Calculations on a neutral Cr atom interacting with a neutral I atom in vacuum (lowest-lying state found, classical elastic scattering, repulsive part of the interaction, vs. relative kinetic energy) with scalar-relativistic CCSD(T) (remark: not checked against measurements) yield a momentum-transfer cross section (at 100 eV) of 4.71 Å², a momentum-transfer cross section (at 300 eV) of 2.90 Å² and a momentum-transfer cross section (at 1000 eV) of 1.50 Å².

With scalar-relativistic MP2, we obtain for an isolated pair of neutral Cs and Ir atoms (lowest electronic state found, classical scattering by the repulsive part of the potential, by centre-of-mass energy) (remark: not checked against measurements; less sure, as one determinant describes the pair poorly) a momentum-transfer cross section (at 1000 eV) of 2.26 Å² and a momentum-transfer cross section (at 3000 eV) of 1.27 Å².